{"formula": "Ca₂ScAl₂Se₆", "sg": "C2, No. 5", "xc": "PBEsol", "density of states within about 0.4 eV of the Fermi level [states/eV per atom]": 0.329, "shear modulus (Hill average) [GPa]": 31.14, "Young's modulus (Hill average) [GPa]": 77.77, "highest zone-centre vibration of the computed cell [cm⁻¹]": 309.5, "energy of mixing from Ca2Sc3Se6 and Ca2Al3Se6 in the C2/m structure [meV/atom]": 8.670, "Poisson's ratio (Hill average)": 0.249}
{"formula": "diindium selenide", "case": "slab model of the (001) surface, t ≈ 9 Å, outermost In atoms replaced with Li", "xc": "PBEsol", "calculated band gap [eV]": 0.00}
{"formula": "Ir₃Rh(111) surface", "sg": "Pm3̄m, No. 221", "case": "d_slab = 4.4 Å", "xc": "PET-MAD-S 1.6 (machine-learned potential)", "surface energy [J/m2]": 2.50}
{"formula": "VPd5Au2", "sg": "I4/mmm", "xc": "r2SCAN", "lattice constant a [Å]": 3.967, "lattice constant c [Å]": 15.52}